Computed values

At the GGA-PBEsol level, CsAgH3 [I4/mmm] (remark: without LO-TO splitting) shows a highest Γ-point phonon frequency of 1647 cm-1. At the GGA-PBEsol level, Si5C2Ge3 [R3m] (remark: without LO-TO splitting) shows a highest Γ-point phonon frequency of 718 cm-1. At the DFT-LDA level, the Ta-Au compound TaAu [P4/mmm] (using the TaPt cell parameters) (remark: without LO-TO splitting) shows a highest Γ-point phonon frequency of 188 cm-1. At the GGA-PBEsol level, GaAlWO6 (gallium aluminum tungsten oxide) [P-31c] (remark: without LO-TO splitting) shows a highest Γ-point phonon frequency of 814 cm-1. At the rVV10 level, Sn2PtSe6 (tin platinum selenide) [P-3m1] (remark: without LO-TO splitting) shows a highest Γ-point phonon frequency of 227 cm-1. At the HSE12 level, Ni2AuSn2 [P3m1] (remark: without LO-TO splitting) shows a highest Γ-point phonon frequency of 241 cm-1. At the GGA-PBEsol level, the W-Ir-Ru compound W2IrRu [Cmmm] (remark: without LO-TO splitting) shows a highest Γ-point phonon frequency of 210 cm-1. According to PET-OMat-S (machine-learned potential), MoTi5N6 (molybdenum titanium nitride) [P4/mmm] (remark: without LO-TO splitting) has a highest Γ-point phonon frequency of 566 cm-1. According to SevenNet-l3i5 (machine-learned potential), the Mn-Tl compound MnTl12 [Im-3] (remark: without LO-TO splitting) has a highest Γ-point phonon frequency of 56 cm-1. At the GGA-PBEsol level, the Au-Ag-Sn compound Au4AgSn3 [Pmm2] (uniaxial strain ε = +1% along [001]) (remark: without LO-TO splitting) shows a highest Γ-point phonon frequency of 177 cm-1. According to PET-OMat-S (machine-learned potential), Mg2STe [P3m1] (-3% axial strain along [0001] at fixed cross-section) (remark: without LO-TO splitting) has a highest Γ-point phonon frequency of 373 cm-1. At the AM05 level, Ta4Mo3 [P6/mmm] (remark: without LO-TO splitting) shows a highest Γ-point phonon frequency of 337 cm-1. At the GGA-PBEsol level, TbRu2B2 [I4/mmm] (-1% uniaxial strain along [110]) (remark: without LO-TO splitting) shows a highest Γ-point phonon frequency of 564 cm-1. According to r²SCAN+D3(BJ)-ATM, FrRbTiCl6 (francium rubidium titanium chloride) [F-43m] (remark: without LO-TO splitting) has a highest Γ-point phonon frequency of 326 cm-1. At the r²SCAN level, Be2SeTe [I-42d] (+0.75% (100) biaxial strain) (remark: without LO-TO splitting) shows a highest Γ-point phonon frequency of 564 cm-1. According to PET-OMAD-S (machine-learned potential), CsLiNiF6 (cesium lithium nickel fluoride) [P312] (remark: without LO-TO splitting) has a highest Γ-point phonon frequency of 630 cm-1.